DFT results

sliding parallel WSi2N4 bilayer, from AbBcBbA BcCaCcB to AbBcBbA CaAbAaC stacking, εxx = εyy = -2%, atomic planes listed from the bottom, A/B/C for anions and a/b/c for cations by rev-vdW-DF2 (remark: not checked against measurements) -> line energy of a shear domain wall in the Frenkel-Kontorova model 1.497 eV/nm, γDW (tensile, Frenkel-Kontorova) 2.548 eV/nm, FK-model width of a tensile domain boundary 13.79 nm
wurtzite AlN (P63mc), Y on Al's site next to interstitial N, charge 0, Cs symmetry by HSE06 at r2SCAN's lattice -> d(N–N) at the defect 1.338 Å
first transition state in the aqueous oxidation of the Ge-Si bond of GeH2F-SiH3 (a cluster model of SiGe) by peracetic acid, 3 further explicit waters, etchant at 1 mol/L, multistep oxidation; at this point: Si-O forms by B3LYP-D4/C-PCM -> length of the Ge–Si bond to the leaving group 2.403 Å, unsigned wavenumber of the imaginary mode 81 cm⁻¹
first transition state in the aqueous cleavage of the Ge-O bond of Ge(OH)3-OSiH3 (a cluster model of SiGe's oxide) by HF2⁻, 2 further explicit waters, etchant at 1 mol/L, associative path; at this point: Ge-F forms by B3LYP-D4/C-PCM -> length of the Ge–O bond to the leaving group 1.795 Å, unsigned wavenumber of the imaginary mode 102 cm⁻¹, d(Ge–F) of the forming bond 2.396 Å, angle between the forming bond and the leaving-group bond 171 degrees
Co(CO)3(NO)* ⟶ Co(CO)2(NO)* + CO* on Al/Co-terminated CoAl(110) with a prior CO areal density of 4.4 per nm², A = 0.91 nm² by RPBE//rev-vdW-DF2 (remark: no saddle was found on the path; the top lies below the separated reactants or products) -> forward barrier on the proposed reaction coordinate, measured from the adsorbed reactant -0.10 eV, energy of the highest point on the proposed path relative to the gas-phase reactant -0.63 eV, E_top − E_top(clean surface) for the proposed reaction path, both vs. gas phase 0.46 eV
molybdenum mononitride (Pnma, orthorhombic), Rh solute, Δμi ≤ 0 and vacancy E_f ≥ 0 as the only bounds on the rich limits, no limits from other compounds by DFT (r2SCAN) (remark: not checked against measurements; the perfect host can distort, which makes this less sure; this route is in doubt) -> equilibrium interstitial diffusion activation energy Q in the Mo-rich limit, measured from its lowest-energy site 6.93 eV, equilibrium interstitial diffusion activation energy Q in the N-rich limit, measured from its lowest-energy site 7.96 eV
the reaction SiH2I2* → SiH2I* + I* on Si-terminated C54-TiSi2(111) precovered with 17.6 Ti per nm², 1.36 nm² cell by RPBE//rev-vdW-DF2 (remark: no saddle, as the path falls straight to the products; a reactant or product has no intact minimum; further bonds break past the saddle) -> energy of the highest point on the proposed path relative to the gas-phase reactant -0.46 eV
In-Ga-Zn oxide (amorphous, 5:1:6 metal atomic ratio), O atom (bonded to 3 In; 2.82 Å from the defect) at an O vacancy holding one H (charge -1; as H on metal; the missing O was bonded to 2 In and 2 Zn; nearest metals Zn at 1.8 Å, In at 1.9 Å, In at 1.9 Å, Zn at 2.5 Å and Zn at 3.1 Å) by DFT (r2SCAN) (remark: such values missed their lab check; a learned potential made the glass; the structure isn't a minimum in HSE06; metals trap two of the electrons, and in HSE06 such forms are almost never as stable as charge +1; the sign means little, as η is near 1) -> nuclear quadrupole coupling constant C_Q of ¹⁷O 3.22 MHz, electric-field-gradient (EFG) asymmetry η 0.97
third intermediate in the aqueous cleavage of the Si-O bond of Si(OH)2F-OH by acid hydrolysis with H3O⁺, 3 further explicit waters, etchant at 1 mol/L, associative path; at this point: adduct by B3LYP-D4/C-PCM -> length of the Si–O bond to the leaving group 1.898 Å
gas-phase reaction CpTa(CO)₄ + HI → TaI(CO)4 + cyclopentadiene by PW6B95-D3(BJ)//ωB97X-D3(BJ) (remark: the same calculation in ωB97M-V missed its lab check on activation energies; DFT didn't confirm the whole path; part of the path wasn't followed, so the barrier may be higher) -> enthalpy change from the separated reactants to the singlet activated complex at 298 K 127.0 kJ/mol
In-Ga-Zn oxide (amorphous, 1:4:1 metal atomic ratio), O atom (bonded to 2 Ga and 1 Zn; 3.33 Å from the defect) at an O vacancy (charge +2; the missing O was bonded to 2 Ga and 1 Zn; nearest metals Ga at 1.6 Å, Ga at 2.4 Å, Zn at 2.7 Å, Ga at 3.0 Å and Ga at 3.5 Å) by HSE06 on r2SCAN geometries (remark: such values missed their lab check; a learned potential made the glass; includes a lasting rearrangement of the glass) -> nuclear quadrupole coupling constant C_Q of ¹⁷O 4.23 MHz
beta-silicon nitride, Pd substituting for Si (PdSi), charge -3, spin 1/2, about C1 symmetry, nucleus: N with 2 Si at 1.63 to 1.65 Å and 1 Pd at 2.01 Å, 2.01 Å from the atom with the most spin by r2SCAN on HSE06 geometries (remark: in a test radical the isotropic part was over 25% off the all-electron value) -> a_iso(¹⁴N) 8.51 MHz, axial part b of the ¹⁴N hyperfine interaction (A∥ = a_iso + 2b) 2.37 MHz